Formula, Functional, Remark, Enthalpy of mixing ΔH_mix with respect to pure Fm-3m nickel and Fm-3m iron [meV atom⁻¹]
tetrataenite (NiFe), DFT-PBEsol, doubtful: the cell and its end members may not have kept one structure, -85.29